First-principles data

Crystal	Case	Functional	Remark	Result
Nb on one N site 2.1 Å below the TiN(100) surface	-	BEEF-vdW on rescaled rev-vdW-DF2 geometries	the same calculation in rev-vdW-DF2 missed its lab check on pure metals; metastable, as a structure with a displaced host atom lies over 1 eV lower	substitution energy E_sub, Nb on N site, μ_Nb = μ(bulk Nb), μ_N = μ(NH3, gas) − 3/2 μ(H2) 10.65 eV; impurity segregation energy, E(this site) − E(same site type 4.3 Å deep) 0.31 eV
substitutional Ge at the Ti site 2.8 Å below the Si/Ti-terminated C54-TiSi2(131) surface	lattice constants ordered a < b < c, germanium displaced from the site upon relaxation	BEEF-vdW on rescaled rev-vdW-DF2 geometries	the same calculation in rev-vdW-DF2 missed its lab check on pure metals; metastable, as a structure with a displaced host atom lies lower	E_sub (Ge replacing Ti, solid Ge and Ti as references) 4.10 eV; impurity segregation energy, E(this site) − E(same site type 4.6 Å deep) 0.05 eV